orthorhombic Na2CoO3 (sodium cobalt oxide) (space group Cmc21) by HSE06 -> volume 14.2 Å³/atom
KUO3 (space group Pm-3m) by PBE -> volume 16.2 Å³/atom